Nb3CoAl3Si2 [P-62m] by r2SCAN → 400–700 nm absorption cross section per volume of a sphere in water in the small-particle limit 13 μm²/μm³, 700–1350 nm absorption cross section per volume of a sphere in water in the small-particle limit 3.5 μm²/μm³
V4WMn [P2/m] by r2SCAN → unscreened plasma frequency 3.90 eV, Fermi velocity v<sub>F</sub> (rms) 3.10 ×10⁵ m/s, λ × ρ<sub>0</sub> 11.1 ×10⁻¹⁶ Ω m², minimum plasma frequency 3.57 eV, maximum plasma frequency 4.39 eV, resistivity scaling figure of merit ρλ for the best axis 9.16 ×10⁻¹⁶ Ω m²
Sr<sub>12</sub>Ag<sub>6</sub>Al [No. 204] by r2SCAN → ⟨q<sub>Bader</sub>⟩(Sr) 1.10 e, ⟨q<sub>Bader</sub>⟩(Ag) -1.55 e, ⟨q<sub>Bader</sub>⟩(Al) -2.84 e
C<sub>26</sub>H<sub>28</sub>N<sub>4</sub>O<sub>10</sub> [No. 2] by r²SCAN+rVV10 → cell volume per atom 9 Å³ per atom
ScHfN<sub>2</sub> [No. 166] by r2SCAN → V<sub>zz</sub> at the Sc nucleus 0.02 ×10²¹ V/m², V<sub>zz</sub> at the Hf nucleus 0.39 ×10²¹ V/m², asymmetry parameter η of the Hf EFG tensor 0.00, magnitude of e²qQ/h at the Hf site 32.2 MHz, highest Hf NQR frequency 6.89 MHz, V<sub>zz</sub> at the N nucleus -0.01 ×10²¹ V/m²
Rb<sub>2</sub>Dy<sub>4</sub>Cu<sub>4</sub>S<sub>9</sub> [No. 12] by HSE06 (remark: 4f levels left out) → calculated minimum direct band gap 2.01 eV
Ba<sub>2</sub>ZnGa<sub>3</sub> [No. 8] by r2SCAN → V<sub>zz</sub> at the Zn nucleus 0.86 ×10²¹ V/m², asymmetry parameter η of the Zn EFG tensor 0.80, magnitude of e²qQ/h at the Zn site 2.55 MHz, highest Zn NQR frequency 0.698 MHz
W<sub>2</sub>Ru<sub>3</sub>Ir<sub>3</sub> [No. 6] by r2SCAN → CIELAB lightness L* 82, a* -1, b* value -1, chroma in the CIE L*a*b* colour space 2
SrCa3Au2 [C2/m] by r2SCAN → cell volume per atom 32 Å³ per atom
Tl<sub>2</sub>CuCl<sub>3</sub>F [No. 65] by r2SCAN → effective hole mass for density of states calculations 2.5 m_0, effective density of states at the valence band edge at room temperature 9.8e+19 cm^-3, energy separation to the next valence band of the same spin 0.36 eV
Ba<sub>2</sub>NpAmO<sub>6</sub> [No. 12] by r²SCAN+U → net magnetic moment μ 0.8 μ_B/atom
Ti<sub>5</sub>GaGe<sub>3</sub> [No. 193] by r2SCAN → cell volume per atom 16 Å³ per atom